With HSE12, we obtain for a 2D slab of GaAgP2Se6 (space group P-31c) (1 layer) an ionization potential of 6.27 eV.
With r²SCAN, we obtain for the (11-20) surface of MgZnSSe (space group R3m) (6.0 Å film) an ionization potential of 6.15 eV.
Calculations on a (110) surface slab of iron tetraphosphide (about 9 Å thick, with As for the outermost P) with PBEsol yield an ionization potential of 4.98 eV.
With HISS, we obtain for MnNaRb2F6(100) (space group I4/mmm) (5.9 Å film) an ionization potential of 8.00 eV.